DFT results

Task: estimate the DD-PBE0 on HSE06 geometries result for the fluorine–aluminum complex (F$_{\mathrm{O}}$–Al$_{\mathrm{Hf}}$) in polar orthorhombic hafnia (No. 29) (charge +1, spin 1/2, on the O site with 3 Hf at a mean 2.10 Å, about C1 symmetry, nucleus: Hf with 7 O at 2.01 to 2.30 Å, 2.3 Å from the atom with the most spin) (remark: a lower, rearranged state exists; the electron may be partly the host's own).
Answer: net unpaired spin inside the atomic Voronoi polyhedron -0.007 electrons

Q: What does r²SCAN on HSE06 geometries give for Al on Si's site next to Al on Si's site in 3C-SiC (F-43m) (3C polytype, charge -1, spin 1/2, about C2v symmetry, nucleus: Si with 4 C at 1.83 to 1.89 Å, 1.83 Å from the atom with the most spin, mean of 2 alike)?
A: The net unpaired spin inside the atomic Voronoi polyhedron is 0.000 electrons.